Computed values

Calculations on BaCs₂Si₄ (Ima2, No. 46) with DFT-PBE (remark: without LO-TO splitting) yield a highest phonon wavenumber at q = 0 (without LO–TO splitting) of 476 cm⁻¹.